LC-ωPBE-D3(BJ)/SMD//B3LYP-D4 with no outer waters predicts that [In(H2O)6]³⁺ + C5H5N ⇌ [In(C5H5N)(H2O)5]³⁺ + H2O in water (ligand, in any protonation state: pyridine) (remark: the same calculation in ωB97M-V/SMD missed its lab check; the method's mean absolute error on like measurements is 8.8 log units) has a log10 of the binding constant at 25 °C of 5.4. r²SCAN-D4/SMD//B3LYP-D4 with 12 explicit outer waters predicts that the aqueous equilibrium [Au(H2O)2]⁺ + C3H3N2⁻ ⇌ [Au(C3H4N2)(OH)] + H2O (ligand, in any protonation state: pyrazole) (remark: the same calculation in ωB97M-V/SMD missed its lab check; the method's mean absolute error on like measurements is 1.9 log units) has a log10 of the binding constant at 25 °C of 16.9.